Simulation summary

Compound	System	Functional	Remark	Result
amorphous SiO2 with 4.1 OH per nm²	reaction O-H* + AlMe2(OiPr) → O-AlMe(OiPr)* + CH4 (first ligand exchange), 1.45 nm² cell	transition-state theory on ωB97M-V//r2SCAN+rVV10 with a CCSD(T) cluster correction	r2SCAN+rVV10 missed its lab check on barriers; one patch of a glass that a learned potential made; the reference surface relaxed to a lower form	log10 of the rate constant in s⁻¹ from the adsorbed state at 100 °C 1.8; log10 of the rate constant in s⁻¹ from the adsorbed state at 200 °C 4.0; log10 of the rate constant in s⁻¹ from the adsorbed state at 300 °C 5.5; log10 of the rate constant in s⁻¹ from the adsorbed state at 400 °C 6.5
2×1-reconstructed Si(001), otherwise H-terminated	reaction GeH3* → GeH* + H2(g) (elimination from an adsorbed fragment; the group's H leaves with one of its own H atoms) at the two atoms of one dimer (Si-GeH3 and Si-H), cell cross-section 2.36 nm² parallel to the surface	transition-state theory on ωB97M-V//r2SCAN+rVV10	not checked against measurements; a higher saddle may lie on the way; the surface rearranged as it relaxed	log10(k/s⁻¹) at 400 °C -0.2; log10(k/s⁻¹) at 600 °C 2.9; log10(k/s⁻¹) at 800 °C 4.8; log10(k/s⁻¹) at 1000 °C 6.1
clean Si(001)-2×1, strained by +3.0% in its plane	reaction Ge (adatom) + Si (top layer) → Ge (top layer) + Si (adatom) (an adatom's exchange into the top layer), 2.51 nm² cell	transition-state theory on RPBE//r2SCAN+rVV10	not checked against measurements; a bare dimer is flat rather than buckled in some state; on this stretched face a flat dimer may be lower	log10 of the rate constant in s⁻¹ from the start of the path at 400 °C 2.7; log10 of the rate constant in s⁻¹ from the start of the path at 600 °C 5.1; log10 of the rate constant in s⁻¹ from the start of the path at 800 °C 6.6; log10 of the rate constant in s⁻¹ from the start of the path at 1000 °C 7.6
H-terminated Ge(111) (one H per surface Ge atom)	etch step (*Ge)3GeH + HF(g) + H2O(g) → (*Ge)2GeHF + *GeH + H2O(g) (HF breaking the Ge-Ge back bond, with H2O as the proton's relay), computational cell spanning 1.25 nm² in the surface plane	transition-state theory on r2SCAN+rVV10	this method missed its lab check on barriers	log10 of the rate constant in s⁻¹ for reaction from the adsorbed state at 25 °C -24.7; log10 of the rate constant in s⁻¹ for reaction from the adsorbed state at 250 °C -9.3; log10 of the rate constant in s⁻¹ for reaction from the adsorbed state at 600 °C -1.1